We ran r²SCAN on the ruthenium carbide RuC in Immm, No. 71 and found that its calculated density is 8.823 g cm⁻³, its ⟨dNN⟩ is 1.728 Å, its a is 3.552 Å, its lattice parameter b is 4.415 Å, its c lattice constant is 5.429 Å and its C-site bond distance averaged over the first neighbor shell is 1.433 Å.
We ran SG4 on the scandium indium telluride ScInTe2 in R-3m, No. 166 and found that its atomic volume is 28.6 A^3/atom.
When GaSiP in R3m, No. 160 is calculated with HSE06, the computed band gap Eg is 1.68 eV.
We ran WC on the yttrium scandium indium nitride Y2Sc2InN5 in C2/m, No. 12 (remark: doubtful: it includes the strain energy of another functional's geometry) and found that its energy relative to the ordered Imm2 structure is -6.350 meV atom⁻¹.
When Sr3Mg3SeTeS4 in C2, No. 5 is calculated with r²SCAN (remark: doubtful), the conduction-band effective mass is 0.47 m_e.
When intermetallic MoAg7 in I4/mmm, No. 139 is calculated with MACE-MPA-0 (machine-learned potential) (remark: not the ground state), the Debye temperature ΘD from the average sound velocity is 223.3 K.
We ran r²SCAN on La2Ag3Ni in Pmm2 and found that its a is 3.788 Å, its lattice parameter b is 4.725 Å, its c lattice constant is 7.886 Å, its calculated density is 7.768 g cm⁻³ and its ⟨dNN⟩ is 2.771 Å.
We ran rev-vdW-DF2 on SbPTe in P4/nmm, No. 129 (remark: doubtful) and found that its electronic density of states near the Fermi level (within about 0.2 eV) is 0.599 states/eV per atom.
We ran SG4 on intermetallic IrPt2CoAl4 in Cmmm, No. 65 and found that its computed band gap Eg is 0.00 eV.
We ran mBEEF on CoFe in Pmma (remark: not the ground state) and found that its electronic density of states near the Fermi level (within about 0.2 eV) is 1.032 states/eV per atom, its average Fermi velocity is 2.649 10⁵ m/s, its spin polarization near the Fermi level is -75.41 % and its maximum atom-resolved spin moment is 2.629 μ_B. Experimentally, Fe0.5Co0.5 (B2, Pm-3m) has an ordered moment of 3 μB (for Fe, ordered alloy, approximate value, polarised neutron diffraction).
We ran LDA on VZrCN in R3m, No. 160 and found that its electronic density of states near the Fermi level (within about 0.2 eV) is 0.458 states/eV per atom and its average Fermi velocity is 3.929 10⁵ m/s.
When intermetallic Pd4Ag5 in Immm, No. 71 (biaxially strained by -3% in the (100) plane) is calculated with r²SCAN, the a is 2.957 Å, the lattice parameter b is 8.280 Å, the c lattice constant is 11.55 Å, the calculated density is 11.34 g cm⁻³, the ⟨dNN⟩ is 2.752 Å and the d_min(Ag–first shell) is 2.746 Å.